First-principles data

LiBaNb2O6F [I-4m2]; r2SCAN; computed band gap: 2.35 eV
Ni2Ir [I4/mmm]; r2SCAN; net magnetic moment: 0.76 μB per atom
WMgB₄ [P6/mmm]; r2SCAN; resistivity times mean free path along worst axis: 37.1 ×10⁻¹⁶ Ω m²
MoBe₂CsF₈ [R-3]; r2SCAN+U; electrons per atom (filled shells, Cs 5p): 5.9; band centre from the valence band top (filled shells, Cs 5p): -5.62 eV; electrons per atom (filled shells, Mo 4d): 3.8; band centre from the valence band top (filled shells, Mo 4d): -2.22 eV; electrons per atom (filled shells, F 2p): 5.6; band centre from the valence band top (filled shells, F 2p): -4.00 eV
Pt9Cu2Zn [P4/mmm]; r2SCAN; states at the Fermi level per eV per atom of its element (Pt 5d): 0.80; states at the Fermi level per eV per atom of its element (Cu 3d): 0.25; states at the Fermi level per eV per atom of its element (Zn 3d): 0.007
PmGaTeO6 [P-31c]; r2SCAN; electron mass (in the ab plane): 0.47 m_e; electron mass (along c): 0.56 m_e
CuCrZrS4 [Cm]; r2SCAN+SOC; magnetic anisotropy constant: 0.042 MJ/m³; magnetic anisotropy energy: 0.036 meV per magnetic atom
GaIn₅Pd₆ [Cmmm]; r2SCAN; interband ε2 (0.5 eV): 62; interband ε2 (0.75 eV): 38; interband ε2 (1 eV): 15; interband ε2 (1.25 eV): 8.1; interband ε2 (1.5 eV): 6.8; interband ε2 (2 eV): 7.3
CeCl₂F₂ [Cmmm]; r2SCAN+SOC; valence spin splitting: 0.00 meV; valence spin splitting coefficient α: 0.00 eV Å; conduction spin splitting: 0.00 meV; conduction spin splitting coefficient α: 0.00 eV Å
Hg3HfO2F6 [R-3m]; r2SCAN+rVV10; shear modulus: 23.7 GPa; Young's modulus: 64.1 GPa; Poisson ratio: 0.35; density: 8.68 g/cm³; hydrostatic bulk modulus: 64.8 GPa; universal anisotropy index: 2.2
BaLi₂PH [Cmcm]; HSE06; computed band gap: 1.93 eV
Pt₅Pd₅Y₂ [Pmmm]; r2SCAN; states at the Fermi level: 0.77 per eV per atom